Simulation summary

1. Ru single atom on pristine 1H-phase MoS₂ monolayer, free-standing: r²SCAN+rVV10 (remark: this method missed its lab check) binding energy (at its deepest site, against the free atom, positive if bound) 2.85 eV, energy relative to the free atom (at the transition state for passing through) 0.48 eV, energy relative to bulk Ru (at its deepest site) 3.82 eV, energy relative to bulk Ru (at the transition state for passing through) 7.15 eV
2. one Mo atom on free-standing pristine hexagonal bilayer SiO2: r²SCAN+rVV10 (remark: this method missed its lab check) binding energy (at its deepest site, against the free atom, positive if bound) 0.20 eV, energy relative to the free atom (at the transition state for passing through) 1.06 eV, energy relative to bulk Mo (at its deepest site) 5.80 eV, energy relative to bulk Mo (at the transition state for passing through) 7.05 eV
3. one Na atom on free-standing graphene with a four-atom hole (one C and its three neighbours): r²SCAN+rVV10 (remark: this method missed its lab check) binding energy (at its deepest site, against the free atom, positive if bound) 2.65 eV, energy relative to the free atom (at the transition state for passing through) -1.92 eV, energy relative to bulk Na (at its deepest site) -1.52 eV, energy relative to bulk Na (at the transition state for passing through) -0.79 eV, energy relative to an adatom on the pristine sheet (at its deepest site) -1.73 eV, energy relative to an adatom on the pristine sheet (at the transition state for passing through) -1.00 eV
4. one Ru atom on free-standing graphene with a single C vacancy whose 3 rim atoms are replaced by N: r²SCAN+rVV10 (remark: this method missed its lab check) binding energy (at its deepest site, against the free atom, positive if bound) 4.80 eV, energy relative to the free atom (at the transition state for passing through) -1.62 eV, energy relative to bulk Ru (at its deepest site) 1.87 eV, energy relative to bulk Ru (at the transition state for passing through) 5.05 eV, energy relative to an adatom on the pristine sheet (at its deepest site) -3.36 eV, energy relative to an adatom on the pristine sheet (at the transition state for passing through) -0.18 eV